First-principles data

| compound | symmetry | system | functional | result |
|---|---|---|---|---|
| La<sub>4</sub>HF<sub>3</sub>Cl<sub>8</sub> | Imm2 | - | rVV10 | computed electronic band gap 3.68 eV |
| RhNi<sub>7</sub> | Fm-3m | (001) in-plane biaxial strain of -0.8% | PET-OMat-S (machine-learned potential) | E(ε) − E(0) 1.194 meV/atom; average in-plane normal stress (+ tensile, − compressive) -2.146 GPa |